Calculated properties

Q: What does r2SCAN give for SmHP4O12 (space group P-1)?
A: The compression modulus is 33 GPa.

Task: estimate the r²SCAN+rVV10 result for monoclinic AgBi6S9 (space group C2/m, #12).
Answer: compression modulus 50 GPa

Task: estimate the r2SCAN result for hexagonal Ti6BAs2 (space group P-62m, #189).
Answer: compression modulus 156 GPa

Task: estimate the r2SCAN result for monoclinic Mg8Ga2Sn (space group C2/m, #12).
Answer: compression modulus 45 GPa

Q: What does r2SCAN give for GdMn12 (space group Imm2)?
A: The compression modulus is 66 GPa.

Q: What does r2SCAN give for rhombohedral CdIrF6 (space group R-3, #148)?
A: The compression modulus is 29 GPa.

Task: estimate the r2SCAN result for orthorhombic Ca2CoRhSn4 (space group Amm2, #38).
Answer: compression modulus 64 GPa

Task: estimate the r²SCAN+U result for rhombohedral CuFe5(PO4)6 (space group R3, #146).
Answer: compression modulus 152 GPa

Q: What does r²SCAN+rVV10 give for trigonal TaNbCTe2 (space group P3m1, #156)?
A: The compression modulus is 63 GPa.

Q: What does r2SCAN give for hexagonal Ta2IrAl3 (space group P63/mmc, #194)?
A: The compression modulus is 202 GPa.

Task: estimate the r2SCAN result for hexagonal Zr6FeGe2 (space group P-62m, #189).
Answer: compression modulus 112 GPa

Q: What does r2SCAN give for orthorhombic VCrNiIr (space group Pmmm, #47)?
A: The compression modulus is 209 GPa.